compound; space group; system; theory; result
ordered Mg0.25Hg0.5Zn0.25Te; P-4m2; -; HSE06; computed smallest direct gap 1.126 eV
PbZn4SeTe4; R3m; -; r2SCAN; mean electron mass 0.73 m_e
TaRu3Al2; Cmmm; -; PBEsol; phonon-limited resistivity at 300 K 9.0 μΩ cm
Na2CdSe2; P3m1; -; r2SCAN; "density 4.201 g/cm³; mean distance to the nearest neighbour 2.774 Å; lattice constant a 4.527 Å; lattice constant c 7.044 Å; mean distance from the Se site to its 7 nearest neighbours 2.916 Å"
ordered BaRh2GeAs0.5P0.5; Amm2; -; PBEsol; volume 20.5 Å³/atom
Hf3SSe4Te; P3m1; -; HSE06+D3(BJ); "elastic constant C33 58.75 GPa; elastic constant C44 18.40 GPa; Poisson's ratio (Hill average) 0.201"
ZnCdSn3O8; Cm; uniaxial strain ε = +1% along [010]; r2SCAN; "energy relative to the unstrained cell 0.967 meV/atom; uniaxial stress, positive in tension 2.373 GPa"
SnBiO2Br; I4mm; -; LDA; hole mass (harmonic mean over directions) 0.937 m_e